DFT results

| Formula | System | Method | Remark | Result |
|---|---|---|---|---|
| slab model of the monoclinic HfO2 (100) surface (P21/c, free-standing, 6 cation layers) | 27 Å² surface cell, each side modified by 1 × (−3 O, +2 N) | PBEsol on r2SCAN+rVV10 geometries | not checked against measurements | surface energy γ (mean of both faces, relative to the crystal and free NH3 and H2O at 0 K) 4.50 J m⁻²; energy with respect to the bulk monoclinic (P21/c) phase and isolated NH3 and H2O molecules at 0 K 1274.2 meV per cation; reaction energy per 3 O replaced by 2 N in the bare film, consuming NH3 and releasing H2O (negative if favorable) 4.563 eV; absolute vacuum-level difference between the two surfaces 0.11 eV |
| Pca2_1 Hf0.5Zr0.5O2 (101) slab in vacuum (8 cation layers) | polar axis c, Hf and Zr in alternate planes, with 1 × (O replaced by N on the positive face and H⁺ added on the negative face) per 37 Å² cell | PBEsol on r2SCAN+rVV10 geometries | not checked against measurements | surface energy γ (mean of both faces, relative to the crystal and free NH3 and H2O at 0 K) 1.92 J m⁻²; energy with respect to the bulk monoclinic (P21/c) phase and isolated NH3 and H2O molecules at 0 K 606.5 meV per cation; energy of the uncleaved crystal above the bulk monoclinic phase (space group P21/c) 55.2 meV per cation; total-energy change from the pristine slab per charge pair introduced at the surfaces, with NH3 as reactant and H2O as product (negative = exothermic) 0.406 eV |
| slab model of the monoclinic ZrO2 (001) surface (P21/c, free-standing, 6 cation layers) | O → 2 Cl substitution, 1 per 27 Å² on each side | one-shot HSE06 on r2SCAN+rVV10 orbitals and geometries | not checked against measurements | surface energy γ (mean of both faces, relative to the crystal and free HCl and H2O at 0 K) 0.64 J m⁻²; energy with respect to the bulk monoclinic (P21/c) phase and isolated HCl and H2O molecules at 0 K 177.8 meV per cation; ΔE per O → 2 Cl exchange vs. the bare slab (HCl in, H2O out, negative if favorable) -1.406 eV; ionization energy shift with respect to the bare film (referenced to the bulk band edge, average of both faces) 0.78 eV |